Computed values

DFT (LDA) gives Sc4Pd4SnPb in P4/m (remark: doubtful: it includes the strain energy of another functional's geometry) a ΔE_mix vs. P4/mbm Sc2Pd2Sn and P4/mbm Sc2Pd2Pb of -0.473 meV per atom.